First-principles data

PBEsol on HSE06 geometries run on baddeleyite-type hafnium dioxide, H in an interstitial position next to an In dopant on a Hf site, charge +1, spin 1/2, about C1 symmetry, nucleus: O with 3 Hf at 2.09 to 2.14 Å and 1 O at 2.32 Å, 2.32 Å from the atom with the most spin finished: isotropic ¹⁷O hyperfine constant A_iso = -29.8 MHz, ¹⁷O anisotropic HFCC A_aniso (A∥ = A_iso + 2A_aniso) = -48.3 MHz, oxygen-17 quadrupole coupling constant (QCC) = -4.63 MHz, local spin population from Voronoi analysis = 0.311 electrons
hybrid DFT (HSE06) run on MgO [Fm-3m], Pt on Mg's site, charge +1, spin 1/2, about D4h symmetry, nucleus: O with 5 Mg at 2.02 to 2.11 Å and 1 Pt at 2.26 Å, 2.26 Å from the atom with the most spin, mean of 2 alike finished: isotropic ¹⁷O hyperfine constant A_iso = -99.4 MHz, ¹⁷O anisotropic HFCC A_aniso (A∥ = A_iso + 2A_aniso) = -26.9 MHz, oxygen-17 quadrupole coupling constant (QCC) = -2.91 MHz, asymmetry parameter η = 0.00, local spin population from Voronoi analysis = 0.160 electrons, s-orbital spin population in the atom's PAW sphere = 0.012 electrons
DD-PBE0 on HSE06 geometries run on hexagonal La2O3 [P-3m1], Si on La's site next to a vacancy of O, charge +2, spin 1/2, on the O site with 6 La at a mean 2.73 Å, about Cs symmetry, nucleus: O with 4 La at 2.35 to 2.45 Å, 2.35 Å from the atom with the most spin finished: isotropic ¹⁷O hyperfine constant A_iso = -6.48 MHz, ¹⁷O anisotropic HFCC A_aniso (A∥ = A_iso + 2A_aniso) = -0.93 MHz, oxygen-17 quadrupole coupling constant (QCC) = -0.77 MHz, local spin population from Voronoi analysis = 0.008 electrons
DD-PBE0 on HSE06 geometries run on monoclinic zirconium oxide, Nb dopant on a Zr site next to a F dopant on an O site, charge 0, spin 1, on the O site with 3 Zr at a mean 2.09 Å, about C1 symmetry, nucleus: O with 3 Zr at 2.13 to 2.25 Å and 1 Nb at 2.20 Å, 2.2 Å from the atom with the most spin finished: isotropic ¹⁷O hyperfine constant A_iso = 0.35 MHz, ¹⁷O anisotropic HFCC A_aniso (A∥ = A_iso + 2A_aniso) = -2.37 MHz, oxygen-17 quadrupole coupling constant (QCC) = -0.81 MHz, local spin population from Voronoi analysis = 0.062 electrons
PBEsol on HSE06 geometries run on hafnium zirconate (HfZrO4) [No. 7], Si dopant on a Hf site next to a Si dopant on a Hf site, polar orthorhombic phase, Hf and Zr in alternate (001) planes, charge +1, spin 1/2, about C1 symmetry, nucleus: O with 1 Si at 1.75 Å and 2 Zr at 2.18 to 2.32 Å, 2.21 Å from the atom with the most spin (remark: a lower, rearranged state exists) finished: isotropic ¹⁷O hyperfine constant A_iso = -32.6 MHz, ¹⁷O anisotropic HFCC A_aniso (A∥ = A_iso + 2A_aniso) = -45.5 MHz, oxygen-17 quadrupole coupling constant (QCC) = -2.62 MHz, local spin population from Voronoi analysis = 0.283 electrons
DD-PBE0 on HSE06 geometries run on theta-aluminium oxide, H in an interstitial position next to H in an interstitial position, charge -1, spin 1/2, about C1 symmetry, nucleus: O with 1 H at 1.50 Å and 3 Al at 1.84 to 1.92 Å, 1.5 Å from the atom with the most spin (remark: this charge is never the stable one) finished: isotropic ¹⁷O hyperfine constant A_iso = -142 MHz, ¹⁷O anisotropic HFCC A_aniso (A∥ = A_iso + 2A_aniso) = -37.2 MHz, oxygen-17 quadrupole coupling constant (QCC) = -0.95 MHz, local spin population from Voronoi analysis = 0.223 electrons
hybrid DFT (HSE06) run on cubic yttrium(III) oxide [No. 206], Co dopant on an Y site, charge +2, spin 3, on the Y site with 6 O at a mean 2.28 Å, about C1 symmetry, nucleus: O with 1 Co at 1.84 Å and 3 Y at 2.45 to 2.64 Å, 1.84 Å from the atom with the most spin (remark: a lower, rearranged state exists) finished: isotropic ¹⁷O hyperfine constant A_iso = -14.1 MHz, ¹⁷O anisotropic HFCC A_aniso (A∥ = A_iso + 2A_aniso) = 2.45 MHz, oxygen-17 quadrupole coupling constant (QCC) = -2.88 MHz, asymmetry parameter η = 0.68, local spin population from Voronoi analysis = 0.496 electrons, s-orbital spin population in the atom's PAW sphere = 0.013 electrons
hybrid DFT (HSE06) run on beta-Ga2O3 [C2/m], In on Ga's site next to a vacancy of Ga, charge -1, spin 1, on the Ga site with 4 O at a mean 1.84 Å and the Ga site with 6 O at a mean 2.00 Å, about Cs symmetry, nucleus: O with 4 Ga at 1.87 to 2.10 Å, 9.73 Å from the atom with the most spin, mean of 2 alike finished: isotropic ¹⁷O hyperfine constant A_iso = -2.29 MHz, ¹⁷O anisotropic HFCC A_aniso (A∥ = A_iso + 2A_aniso) = -2.46 MHz, oxygen-17 quadrupole coupling constant (QCC) = -2.28 MHz, asymmetry parameter η = 0.42, local spin population from Voronoi analysis = 0.025 electrons, s-orbital spin population in the atom's PAW sphere = 0.001 electrons
r2SCAN on HSE06 geometries run on HfSiO4 [I41/amd], Ti on Hf's site next to a vacancy of O, charge -2, spin 1, about Cs symmetry, nucleus: O with 1 Si at 1.61 Å, 1 Hf at 2.06 Å and 1 Ti at 2.27 Å, 2.27 Å from the atom with the most spin, mean of 2 alike (remark: in a test radical the isotropic part was over 25% off the all-electron value) finished: isotropic ¹⁷O hyperfine constant A_iso = -2.80 MHz, ¹⁷O anisotropic HFCC A_aniso (A∥ = A_iso + 2A_aniso) = -1.36 MHz
PBEsol on HSE06 geometries run on rutile germanium oxide [No. 136], O-site vacancy next to an As dopant on a Ge site, charge 0, spin 1/2, about Cs symmetry, nucleus: O with 3 Ge at 1.85 to 1.94 Å, 1.94 Å from the atom with the most spin (remark: this charge is never the stable one) finished: isotropic ¹⁷O hyperfine constant A_iso = -70.0 MHz, ¹⁷O anisotropic HFCC A_aniso (A∥ = A_iso + 2A_aniso) = -8.86 MHz, oxygen-17 quadrupole coupling constant (QCC) = 7.62 MHz, local spin population from Voronoi analysis = 0.062 electrons
hybrid DFT (HSE06) run on quartz (silicon(IV) oxide) [No. 154], Na in an interstitial position next to a Ga dopant on a Si site, charge +1, spin 1/2, about C1 symmetry, nucleus: O with 2 Si at 1.59 to 1.62 Å, 2.61 Å from the atom with the most spin (remark: HSE06, which gave the structure, may spread the hole too far) finished: isotropic ¹⁷O hyperfine constant A_iso = -0.83 MHz, ¹⁷O anisotropic HFCC A_aniso (A∥ = A_iso + 2A_aniso) = -5.00 MHz, oxygen-17 quadrupole coupling constant (QCC) = -5.22 MHz, asymmetry parameter η = 0.20, local spin population from Voronoi analysis = 0.025 electrons, net p-electron spin within the atom's projector augmented-wave sphere = 0.023 electrons